Simulation summary

Pd3In (Pm-3m, No. 221), substitutional rhodium impurity at the palladium site, substituted fraction x = 1/24 | SCAN+rVV10 (remark: doubtful: it includes the strain energy of another functional's geometry) | substitutional energy 0.72 eV
Hf4ZnGaN2 (P-6m2), Co substituting for Zn, 1 in 4 | BEEF-vdW (remark: doubtful) | substitutional energy 0.81 eV
PbAt2 (C2/m, No. 12), substitutional bromine impurity at the astatine site, substituted fraction x = 1/24 | DFT (LDA) | substitutional energy -0.70 eV
Mg2HfZrN4 (P2/m, No. 10), substitutional bismuth impurity at the zirconium site, substituted fraction x = 1/4 | DFT-PBEsol | substitutional energy 7.41 eV
In4P2AsSb (I-42m, No. 121), substitutional silicon impurity at the arsenic site, substituted fraction x = 1/4 | DFT-HSE06 (remark: doubtful: it includes the strain energy of another functional's geometry) | substitutional energy 1.86 eV
Y5Sb3 (P6_3/mcm, No. 193), substitutional arsenic impurity at the antimony site, substituted fraction x = 1/12 | PET-OMat-S (machine-learned potential) | substitutional energy -0.27 eV
TiCr2 (Fd-3m, No. 227), substitutional sodium impurity at the titanium site, substituted fraction x = 1/8 | DFT-HSE06 | substitutional energy 5.65 eV
InB4P5 (Imm2, No. 44), substitutional silicon impurity at the indium site, substituted fraction x = 1/5 | r2SCAN+SOC (remark: doubtful: it includes the strain energy of another functional's geometry) | substitutional energy -0.29 eV
delta′-NbN, substitutional platinum impurity at the niobium site, substituted fraction x = 1/18 | DFT-PBEsol | substitutional energy 5.23 eV
Ta3Sn (Pm-3n, No. 223), substitutional yttrium impurity at the tantalum site, substituted fraction x = 1/24 | DFT (LDA) (remark: doubtful: it includes the strain energy of another functional's geometry) | substitutional energy 0.90 eV
Sr4N2HBr (R-3m, No. 166), substitutional sulfur impurity at the nitrogen site, substituted fraction x = 1/8 | DFT-HSE06 (remark: doubtful: it includes the strain energy of another functional's geometry) | substitutional energy -1.32 eV
Ti3NSe (Cmcm, No. 63), substitutional sulfur impurity at the selenium site, substituted fraction x = 1/6 | DFT-r2SCAN | substitutional energy -0.79 eV
Sc4ZrN4 (I4/m, No. 87), substitutional indium impurity at the scandium site, substituted fraction x = 1/16 | PET-MAD-S 1.6 (machine-learned potential) | substitutional energy 4.10 eV
Be12Au (I4/mmm, No. 139), substitutional silver impurity at the gold site, substituted fraction x = 1/4 | r2SCAN-L (remark: doubtful: it includes the strain energy of another functional's geometry) | substitutional energy 0.31 eV
Y6PdNi (Pmc21), Sc substituting for Y (site 2 of 4), 1 in 24 | DFT-PBEsol | substitutional energy 0.13 eV
stannite Cu2ZnSiTe4 (I-42m, No. 121), substitutional zirconium impurity at the zinc site, substituted fraction x = 1/5 | DFT (LDA) (remark: doubtful: it includes the strain energy of another functional's geometry) | substitutional energy 0.60 eV
Ag3NO3Se (R3c, No. 161), substitutional germanium impurity at the nitrogen site, substituted fraction x = 1/4 | DFT (LDA) (remark: doubtful: it includes the strain energy of another functional's geometry) | substitutional energy -0.12 eV
Be17Zr2 (R-3m, No. 166), substitutional sodium impurity at the zirconium site, substituted fraction x = 1/4 | PET-MAD-S 1.6 (machine-learned potential) | substitutional energy 3.80 eV
B2 PdCu, substitutional magnesium impurity at the copper site, substituted fraction x = 1/16 | r2SCAN+SOC | substitutional energy -1.60 eV
SrHg3 (P6_3/mmc, No. 194), substitutional barium impurity at the strontium site, substituted fraction x = 1/6 | PET-MAD-S 1.6 (machine-learned potential) | substitutional energy -0.10 eV
Pd2CuSn (P4/mmm), Ga substituting for Sn, 1 in 8 | SOGGA (remark: doubtful: it includes the strain energy of another functional's geometry) | substitutional energy -0.20 eV
Hf5S6Te4 (P3m1, No. 156), substitutional phosphorus impurity at the sulfur site (site 2 of 6), substituted fraction x = 1/18 | r2SCAN+D3(BJ) | substitutional energy 2.71 eV
HfV3In2C2 (P3m1, No. 156), substitutional molybdenum impurity at the vanadium site (site 3 of 3), substituted fraction x = 1/12 | PET-MAD-S 1.6 (machine-learned potential) | substitutional energy 0.56 eV
Cu2HgSiSe4 (Pmn21), Fe substituting for Hg, 1 in 4 | DFT-HSE06 | substitutional energy -0.71 eV
Sc10Sb3As3 (P-62m, No. 189), substitutional phosphorus impurity at the arsenic site, substituted fraction x = 1/6 | DFT-HSE06 | substitutional energy 0.02 eV
Sr2SiS4 (P2_1/m, No. 11), substitutional selenium impurity at the sulfur site (site 2 of 3), substituted fraction x = 1/16 | PET-OMat-S (machine-learned potential) | substitutional energy 0.31 eV
hexagonal WO3 (P6/mmm), Ag substituting for W, 1 in 6 | DFT-PBEsol | substitutional energy 12.68 eV
Ti2SiN (P6_3/mmc, No. 194), substitutional tin impurity at the silicon site, substituted fraction x = 1/8 | DFT-HSE06 | substitutional energy 1.10 eV
GeS2 (I-42d, No. 122), substitutional carbon impurity at the germanium site, substituted fraction x = 1/10 | AM05 (remark: doubtful: it includes the strain energy of another functional's geometry) | substitutional energy 2.70 eV
NbCuIn2 (P4/mmm, No. 123), substitutional titanium impurity at the niobium site, substituted fraction x = 1/8 | PET-OMAD-S (machine-learned potential) | substitutional energy -0.56 eV
Ti2Sn (Cmcm, No. 63), substitutional antimony impurity at the tin site, substituted fraction x = 1/12 | DFT-PBEsol | substitutional energy -0.32 eV
CrMnAs (P4/nmm), Ti substituting for Mn, 1 in 8 | DFT-HSE06 (remark: doubtful) | substitutional energy -0.44 eV